Calculated properties

At the HSE06 ΔSCF on r2SCAN+rVV10 geometries level, a C atom (in C6H16HfN2; bonded to 3 H and N; one of 2 alike) of the adsorbed product of the step O-H* + O-Hf(NEtMe)3* → (O)2Hf(NEtMe)2* + HNEtMe (earlier: Hf(NEtMe)4 binds at O-H and loses NEtMe as HNEtMe) on amorphous SiO2 surface with OH at an areal density of 4.1 nm⁻² (adsorbed at an areal density of 0.69/nm²) (remark: not checked against measurements; one small patch, and a learned potential made the glass; the surface is metastable, as it has a lower form; the product may have lower forms) shows a C 1s binding energy shift vs. C bound to 3 H and N in gaseous TEMAH of 0.21 eV.